1. MoWS₆ [No. 103]: r²SCAN+D3(BJ) electron effective mass 0.40 m₀
2. HfSnPtSe₅S [No. 1]: vdW-DF-cx (remark: doubtful) electron effective mass 0.78 m₀
3. MgZnCd₃Te₅ [No. 1]: PBEsol electron effective mass 0.09 m₀
4. In₄PAsSb₂ [No. 115]: HISS+SOC electron effective mass 0.04 m₀
5. rock salt CsF [No. 225], +2.25% biaxial strain in the (001) plane: vdW-DF2 electron effective mass 0.41 m₀
6. Na₄Br₃Cl [No. 38]: PBEsol electron effective mass 0.43 m₀
7. Na₄CsI₅ [No. 71]: r2SCAN electron effective mass 0.32 m₀
8. Ca₆Se₃TeS₂ [No. 12]: LDA (remark: doubtful) electron effective mass 0.39 m₀
9. Mo₄S₇Se [No. 8]: LDA (remark: doubtful) electron effective mass 0.60 m₀
10. Ca₈N₂Bi₂TeSe [No. 38]: LDA electron effective mass 0.30 m₀
11. MgAg₂GeS₄ [No. 111]: r2SCAN electron effective mass 0.31 m₀
12. In3AlP2Sb2 [Cm]: OFR2 electron effective mass 0.05 m₀
13. In₄AlN₅ [No. 160]: r2SCAN electron effective mass 0.05 m₀
14. Mg₄S₂SeTe [No. 99]: SCAN+rVV10 electron effective mass 0.33 m₀
15. AgBSe₂ [No. 15]: r2SCAN electron effective mass 0.60 m₀
16. Ag6Au2Te3Se [R3]: HSE06 electron effective mass 0.24 m₀
17. In₃AlO₆ [No. 148]: LDA electron effective mass 0.22 m₀
18. CsBa₂O₆I [No. 146]: TASK electron effective mass 1.54 m₀
19. Li₂ZnSiTe₄ [No. 121]: optB88-vdW (remark: doubtful) electron effective mass 0.22 m₀
20. MgCd₂Sn₂Te₅ [No. 119]: r2SCAN electron effective mass 1.45 m₀
21. Rb₄Br₂IClF₄ [No. 38]: r2SCAN electron effective mass 1.36 m₀
22. H2HgF4 [C2/m]: EV93 electron effective mass 0.67 m₀
23. CdHgZnTe₃ [No. 44]: r2SCAN electron effective mass 0.06 m₀
24. CaNbNO2 [P4mm]: optB86b-vdW (remark: doubtful) electron effective mass 0.62 m₀
25. CsLiSeO₄ [No. 216]: v2-sregTM electron effective mass 0.60 m₀
26. BaSrCa₂O₂Te₂ [No. 156]: r²SCAN+D3(BJ) electron effective mass 0.39 m₀
27. AgHgPO₄ [No. 7]: LDA electron effective mass 0.52 m₀
28. ScTaO₄ [No. 12]: HSE06 electron effective mass 0.91 m₀
29. NaLuTe2 [R-3m]: WC electron effective mass 0.43 m₀
30. Mg₂HfS₃O [No. 8]: HSE12s (remark: doubtful) electron effective mass 1.53 m₀
31. MgHg₂Zn₃Se₆ [No. 156]: r²SCAN+D4 electron effective mass 0.08 m₀
32. Co₂GeS₄ [No. 121]: HSE06 (remark: doubtful: it relaxed to a cell whose proportions differ from the given one's by over 8%) electron effective mass 1.45 m₀